Computed values

low-density a-InGaZnO4 (ρ = 4.75 g/cm³), H atom (of a hydroxyl; nearest O at 0.978 and 1.92 Å; its O has Zn at 2.02 Å (which has 4 O), Zn at 2.12 Å (4 O), In at 2.15 Å (5 O)) at interstitial H (charge +1; as a hydroxyl; nearest metals Zn at 2.3 Å, Zn at 2.4 Å, In at 2.6 Å, Zn at 2.7 Å and Ga at 2.9 Å) by r2SCAN (remark: such values missed their lab check, which had only other elements; a learned potential made the glass) → quadrupole coupling C_Q of ²H 0.255 MHz, field-gradient asymmetry η 0.08